DFT results

DFT (r2SCAN) predicts that a Ga atom (bonded to 4 O at 1.81 to 1.88 Å) in amorphous InGaZnO4 with a low mass density of 5.24 g cm⁻³ (defect-free, quenched sample 2) (remark: such values missed their lab check; a learned potential made the glass) has a ⁷¹Ga quadrupole coupling constant (C_Q) of 13.5 MHz and a quadrupole asymmetry parameter η of 0.55.